DFT results

* TaSe₂H (R3m), point defect V_H×, 28-atom cell, from the pure elements: PET-OMat-S (machine-learned potential) (remark: doubtful: it includes the strain energy of another functional's geometry) E_f 0.56 eV
* GeTe (R-3m), sheet, 3 layers: LDA (remark: doubtful) electron work function 4.35 eV; vs expt.: GeTe (R3m): work function 4.8 eV (2e+20 carriers per cm³, p-type, from Al-Al2O3-GeTe junction, tunnelling)
* NbTe₄ (niobium tetratelluride) (C2/c), point defect Ca_Nb, 1 in 6: HSE06 (remark: doubtful: it includes the strain energy of another functional's geometry) substitutional energy -0.45 eV
* Nb₄AlC₂ (Cmcm), point defect Ge_Al, 1 in 4: PET-OMAD-S (machine-learned potential) substitutional energy -0.65 eV
* SnGeSe₃ (P3̄1m), point defect Sb_Sn, 1 in 6: rev-vdW-DF2 average DOS within approximately ±0.4 eV of the Fermi level 0.319 states/eV per atom
* Co₂NiAl₃ (P3m1): HISS calculated energy gap 0.00 eV
* InSb (indium(III) antimonide) (P3m1), point defect Si_Sb, 1 in 18: r2SCAN+SOC (remark: doubtful: it includes the strain energy of another functional's geometry) substitutional energy 1.12 eV
* Y₆NiBr₁₀ (P1̄), (001) surface plane, 8.3 Å film: PBEsol+U (remark: doubtful: it includes the strain energy of another functional's geometry) surface energy σ 0.10 J m⁻²
* RhTaO4 (P2/c), Pt substituting for Rh, 1 in 4: PBEsol substitutional energy 1.67 eV
* V₅Pd₇ (C2/m), (100) surface plane, 8.1 Å film: MEAM (force field) surface energy σ 2.25 J m⁻²
* Sc₄FeCo₃ (I4/mmm), point defect Ga_Co (site 1 of 2), 1 in 12: HSE06 average DOS within approximately ±0.4 eV of the Fermi level 0.283 states/eV per atom
* Be4SeTe3 (P-4m2), As substituting for Se, 1 in 8: PBEsol calculated largest gap near E_F 1.714 eV, calculated energy gap between occupied and unoccupied states 0.000 eV
* PdPtAg7 (P-6): PBEsol average volume per atom 16.3 Å^3/atom
* ordered Hf₀.₅Zr₀.₅O₂ (Pmn2₁): r²SCAN median photon energy of the optical transitions 8.892 eV, HfO₂–ZrO₂ mixing energy (Pnma endmembers as reference) 1.337 meV per atom
* ilmenite nickel titanium oxide, point defect Mg_Ni, 1 in 8: PBEsol (remark: not the ground state) total spin moment m_s of the cell 14 μB, largest single-site spin moment (m_max) 1.508 μB
* W₂MoAl₃N₆ (P3m1), point defect V_N× (site 4 of 6), 48-atom cell, from the pure elements: r²SCAN (remark: doubtful) E_f 2.29 eV
* ordered LaP₀.₈As₀.₂ (Immm), (001) surface plane, 10.6 Å film: SevenNet-l3i5 (machine-learned potential) surface energy σ 1.15 J m⁻²
* Hf₄FeCu₃ (Pmmm), point defect Cd_Cu (next to 4 Cu, 2 Fe and 8 Hf), 1 in 12: r²SCAN (remark: doubtful: the cells may differ in a second way, such as a distortion that only some of them made, so their differences needn't come from the stated change) average DOS within approximately ±0.4 eV of the Fermi level 0.711 states/eV per atom
* Rb2NaAs (P63/mmc), (11-20) surface, 10.8 Å film: HSE06 calculated energy gap 0.51 eV
* HfSnPtS6, Bi substituting for Pt in a sheet, 1 in 4: WC (remark: doubtful) electron work function 6.37 eV
* Sc₅MoN₆ (C2/m), (010) surface plane, 9.3 Å film: PBEsol average DOS within approximately ±0.2 eV of the Fermi level 0.500 states/eV per atom
* Ga₂AlAsTe₂S (Cm): r²SCAN hole conductivity effective mass (directional harmonic mean) 0.373 m0, G_Hill 25.66 GPa, Young's modulus (Voigt–Reuss–Hill average) 63.02 GPa, Ga₂AlAsTe₃–Ga₂AlAsS₃ mixing energy (Cm endmembers as reference) -16.19 meV per atom, Poisson's ratio (Hill) 0.228, longitudinal acoustic velocity (polycrystalline average) 3.967 km s⁻¹
* AlB2-type YB2 (P6/mmm), In substituting for Y, 1 in 8: r²SCAN average DOS within approximately ±0.4 eV of the Fermi level 0.289 states/eV per atom
* NbCoB2 (Pnma), (010) surface, 4.7 Å film: PBEsol average DOS within approximately ±0.2 eV of the Fermi level 0.836 states/eV per atom
* Cu₂HgSiS₂Se₂ (Fmm2): PBEsol min. optical phonon freq. at Γ (imag. as negative) 32.92 cm-1
* HfZr₂Zn₃ (P4/mmm), point defect Zr_Hf×, 24-atom cell: PBEsol average DOS within approximately ±0.4 eV of the Fermi level 0.486 states/eV per atom
* AgAl₆ (R3̄m): MS0 average DOS within approximately ±0.4 eV of the Fermi level 0.329 states/eV per atom
* H2InPO5 (P-1), (001) surface, 13.0 Å film: HSE06 surface energy σ 0.27 J m⁻²
* FeSO4 (Pmn21): HISS (remark: not the ground state) largest single-site spin moment (m_max) 3.633 μB; vs expt.: FeSO4 (CrVO4 type, Cmcm): ordered moment 4.1 μB (for Fe)
* VO (vanadium monoxide), (112̄0)-oriented film, about 9 Å thick, with Se for the outermost O: LDA net magnetic moment μ 0.00 μ_B/atom
* HfPdNiAl (P6̄m2), (112̄0) surface plane, 4.1 Å film: r²SCAN surface energy σ 1.97 J m⁻²
* Hf₂InN (R3̄m): rMS-RPBEl average DOS within approximately ±0.4 eV of the Fermi level 0.370 states/eV per atom